Calculated properties

| formula | space group | system | functional | remark | result |
|---|---|---|---|---|---|
| orthorhombic Ir3Co | Pmmm | neutral Co-on-Ir antisite defect (Co_Ir) (next to 2 Co and 10 Ir), 32-atom host supercell | r²SCAN | - | average outward displacement of the defect's nearest neighbors -0.018 Å; largest displacement of a host atom 0.023 Å |
| hexagonal Cs3AuO (caesium auride oxide) | P63/mmc | neutral Cs-site vacancy (V_Cs), 30-atom host supercell | r²SCAN | - | average outward displacement of the defect's nearest neighbors 0.257 Å; largest displacement of a host atom 0.406 Å |
| monoclinic K2H2VOF5 | C2/c | neutral vanadium-site vacancy (v_V), 44-atom host supercell | HSE06 | - | average outward displacement of the defect's nearest neighbors 0.692 Å; largest displacement of a host atom 1.436 Å |
| orthorhombic GeSi8C3 | Pmm2 | neutral Ge-on-C antisite defect (Ge_C) (next to 1 C), 24-atom host supercell | r²SCAN | doubtful: the result may have an error that comes from the set-up or the analysis | average outward displacement of the defect's nearest neighbors 0.302 Å |
| tetragonal ScPd5Sb | P4/mmm | neutral Sc-on-Pd antisite defect (Sc_Pd) (10-fold site), 28-atom host supercell | r²SCAN | - | average outward displacement of the defect's nearest neighbors 0.031 Å; largest displacement of a host atom 0.150 Å |
| trigonal Ni3Au3InSn5 | P3m1 | neutral Ni-site vacancy (V_Ni) (site 1 of 3), 36-atom host supercell | r²SCAN | - | average outward displacement of the defect's nearest neighbors -0.027 Å; largest displacement of a host atom 0.058 Å |
| triclinic Ga3AlN2Sb2 | P1 | neutral Sb-on-Ga antisite defect (Sb_Ga) (site 6 of 6), 32-atom host supercell | r²SCAN | doubtful: the result may have an error that comes from the set-up or the analysis | average outward displacement of the defect's nearest neighbors 0.021 Å |
| monoclinic TaNbO5 | C2 | neutral O-site vacancy (V_O) (site 1 of 6), 28-atom host supercell | r²SCAN | - | average outward displacement of the defect's nearest neighbors -0.023 Å; largest displacement of a host atom 0.067 Å |
| Ge3Si13 | P1 | neutral Si vacancy (site 3 of 7), 32-atom cell | r²SCAN | - | average outward displacement of the defect's nearest neighbors -0.517 Å; largest displacement of a host atom 1.937 Å |
| cubic Ba2ZnWO6 (barium zinc tungstate) | Fm-3m | neutral Zn-on-Ba antisite defect (Zn_Ba), 30-atom host supercell | r²SCAN | - | average outward displacement of the defect's nearest neighbors -0.012 Å; largest displacement of a host atom 0.654 Å |
| monoclinic TaNb4Ga3 | C2/c | neutral Nb-site vacancy (V_Nb), 32-atom host supercell | r²SCAN | - | average outward displacement of the defect's nearest neighbors -0.004 Å; largest displacement of a host atom 0.101 Å |
| cubic Mg2HfO4 | Fd-3m | neutral Hf-site vacancy (V_Hf), 28-atom host supercell | r²SCAN | - | average outward displacement of the defect's nearest neighbors 0.558 Å; largest displacement of a host atom 0.637 Å |